Calculated properties

HSE06 gives MgC<sub>2</sub> (P4<sub>2</sub>/mnm) (-1.5% biaxial strain in the (100) plane) a volume of 12.5 Å³/atom.

r2SCAN predicts that HgMg<sub>4</sub>SSe<sub>4</sub> (R3m) has a volume of 26.1 Å³/atom.

SCAN+rVV10 gives AlB4Sb3As2 (R3m) a density of states within about 0.2 eV of the Fermi level of 0.178 states/eV per atom.

HSE06 predicts that ScTi2FeO6 (R3) (remark: doubtful: the run may have ended in a false, metastable or unconverged electronic or spin state) has a net magnetic moment of 0.30 μB/atom.

BEEF-vdW predicts that LiCo<sub>2</sub>IO<sub>6</sub> (R3) (remark: doubtful: it includes the strain energy of another functional's geometry) has a formation energy of -0.87 eV/atom.

PET-MAD-S 1.6 (machine-learned potential) gives InGaWO<sub>6</sub> (P-31c) (-1% uniaxial strain along [0001]) a volume of 11.3 Å³/atom.

vdW-DF2 gives Ta<sub>2</sub>MoAl<sub>7</sub>Co (Cm) a density of states within about 0.4 eV of the Fermi level of 0.472 states/eV per atom.

HSE06+D3(BJ) predicts that C<sub>22</sub>H<sub>10</sub>Cl<sub>4</sub>N<sub>2</sub> (P-1) has a calculated band gap of 2.08 eV.